{"formula": "La2Zn2PSbO2", "sg": "P4mm", "case": "+3% uniaxial strain parallel to [100]", "xc": "r2SCAN+SOC", "strain energy [meV atom⁻¹]": 7.422, "uniaxial stress (tension positive) [GPa]": 3.894}
{"formula": "In2GaN3", "sg": "P-3m1", "case": "(0001) biaxial strain, ε_∥ = +2%, ε_⊥ = 0", "xc": "PET-OMat-S+D3(BJ) (machine-learned potential)", "strain energy [meV atom⁻¹]": 12.71, "half-trace of the in-plane stress tensor (compression negative) [GPa]": 8.300}
{"formula": "ScInW2N6", "sg": "Pm", "case": "-2% biaxial strain parallel to (100)", "xc": "GGA-PBEsol", "strain energy [meV atom⁻¹]": 7.354, "half-trace of the in-plane stress tensor (compression negative) [GPa]": -4.152}
{"formula": "Ti2Ge5C7", "sg": "R3m", "case": "+2.4% biaxial strain in the (0001) plane, other dimensions held", "xc": "r2SCAN+D3(BJ)-ATM", "strain energy [meV atom⁻¹]": 19.35, "half-trace of the in-plane stress tensor (compression negative) [GPa]": 9.997}
{"formula": "Ga7AlS8", "sg": "P3m1", "case": "+1% strain along [11-20], no Poisson relaxation", "xc": "r2SCAN+rVV10", "strain energy [meV atom⁻¹]": 0.815, "uniaxial stress (tension positive) [GPa]": 1.200}
{"formula": "MgZn4Se5", "sg": "I-4m2", "case": "-4.5% biaxial strain in the (001) plane", "xc": "r2SCAN+D4", "strain energy [meV atom⁻¹]": 24.31, "half-trace of the in-plane stress tensor (compression negative) [GPa]": -3.930}
{"formula": "SiGe", "sg": "Amm2", "case": "+1.5% shear strain between [100] and [001]", "xc": "Tersoff (force field)", "strain energy [meV atom⁻¹]": 1.032, "shear component of the stress tensor [GPa]": 1.029}
{"formula": "skippenite (Bi2Se2Te)", "case": "+1.5% biaxial strain parallel to (0001)", "xc": "DFT-LDA", "strain energy [meV atom⁻¹]": 3.047, "half-trace of the in-plane stress tensor (compression negative) [GPa]": 1.132}
{"formula": "SnSb2S2Te2", "sg": "R3m", "case": "+0.8% uniaxial strain parallel to [1-100]", "xc": "DFT-LDA", "strain energy [meV atom⁻¹]": 0.312, "uniaxial stress (tension positive) [GPa]": 0.480}
{"formula": "MgC2", "sg": "P42/mnm", "case": "+1.6% biaxial strain parallel to (110)", "xc": "GGA-PBEsol", "strain energy [meV atom⁻¹]": 3.488, "half-trace of the in-plane stress tensor (compression negative) [GPa]": 2.952}
{"formula": "LaAuGa6", "sg": "P4/mmm", "case": "+2% biaxial strain in the (100) plane, other dimensions held", "xc": "PET-OMat-S (machine-learned potential)", "strain energy [meV atom⁻¹]": 7.326, "half-trace of the in-plane stress tensor (compression negative) [GPa]": 2.726}
{"formula": "1T-HfSe2", "sg": "P-3m1", "case": "-3.6% biaxial strain in the (0001) plane, other dimensions held", "xc": "r2SCAN+D3(BJ)", "strain energy [meV atom⁻¹]": 33.33, "half-trace of the in-plane stress tensor (compression negative) [GPa]": -6.337}